DFT results

WPt (No. 51) was studied in r²SCAN, where its volume per atom equals 15.3 Å3/atom.
MgIn2 (Cm) was studied in GGA-PBEsol, where its volume per atom equals 24.0 Å3/atom.
Within HSE, Ag2Rh2Pt5 (No. 44) is found to have a volume per atom of 15.3 Å3/atom.
Within HSE, MgCu2SiTe2S2 (No. 31) is found to have a volume per atom of 23.0 Å3/atom.